VCu7 in Fm-3m, No. 225 by optB86b-vdW -> density of states within about 0.2 eV of the Fermi level 0.623 states/eV per atom, spin polarisation near the Fermi level 21.96 %, largest spin moment on one atom 2.092 μB
ordered In2Se0.5S0.5 in Amm2, No. 38, (001) biaxial strain, ε = +0.5% by r2SCAN meta-GGA -> density of states within about 0.2 eV of the Fermi level 0.209 states/eV per atom, energy relative to the unstrained cell 0.264 meV/atom, mean in-plane stress, positive in tension 0.312 GPa